First-principles data

Formula & Symmetry & Case & measured & Functional & Calculated E$_{g}$ [eV] \\
\hline
pyrochlore cadmium pyroantimonate & - & - & - & WC & 0.33 \\
Sn$_{5}$C$_{3}$ & P$\bar{4}$3m & - & - & r2SCAN+D3(BJ) & 0.00 \\
1T-hafnium diselenide & P$\bar{3}$m1 & - & band gap = 1.13 eV (n-type) & GW (G₀W₀@PBE) & 0.91 \\
Co$_{3}$PdSi$_{8}$ & Cmmm & keeping the Co$_{3}$NiSi$_{8}$ lattice & - & DFT-PBE & 0.00 \\